{"compound": "reduced-density amorphous InGaZnO₄ (ρ = 4.75 g cm⁻³)", "system": "O atom (bonded to 2 Ga and 1 Zn; 2.92 Å from the defect) at interstitial H (charge -1; as a hydroxyl; nearest metals Ga at 2.4 Å, In at 2.5 Å, In at 2.6 Å, In at 2.8 Å and Ga at 3.0 Å)", "method": "HSE06 on r2SCAN geometries", "remark": "such values missed their lab check; a learned potential made the glass; it may ionize in a larger cell; metals trap two of the electrons, and in HSE06 such forms are almost never as stable as charge +1", "quadrupole coupling C_Q of ¹⁷O [MHz]": 4.64}